crystal, case, functional, remark, result
non-crystalline HfO₂ carrying 6.7 OH per nm² of surface, "Si atom (bonded to 2 F, and to O of the surface) of intact adsorbed SiF2, surface coverage 0.84 nm⁻²", r2SCAN ΔSCF on r2SCAN+rVV10 geometries, "not checked against measurements; one small patch, and a learned potential made the glass", silicon 2p3/2 core-electron binding energy shift (ΔCEBE) from Si bonded to 2 F in gaseous SiF₂ -3.52 eV; initial-state contribution to the Si 2p3/2 core-level shift relative to Si bonded to 2 F in gas-phase SiF₂ -1.67 eV; screening term in ΔEB(Si 2p3/2) relative to Si bound to 2 F in SiF₂(g) -1.85 eV
hydroxylated m-ZrO₂(1̄11) at a bridging OH coverage of 4.5 nm⁻², "Si atom (bonded to 3 H and N; one of 2 alike) of intact adsorbed trisilylamine, surface coverage 0.75 nm⁻²", PBEsol ΔSCF on r2SCAN+rVV10 geometries, not checked against measurements, Si 2p3/2 BE shift from the gas-phase SiH₃(NSi₂H₆) value for Si with bonds to 3 H and N -1.63 eV